DFT results

DD-PBE0 on HSE06 geometries gives W replacing Hf neighboring Sc replacing Hf (W_Hf–Sc_Hf) in HfO4Zr (space group No. 7) (polar orthorhombic phase, Hf and Zr in alternate (001) planes, charge 0, spin 1/2, about C1 symmetry, nucleus: Zr with 7 O at 2.03 to 2.27 Å, 3.41 Å from the atom with the most spin) a Voronoi atomic spin population ρ of 0.008 electrons.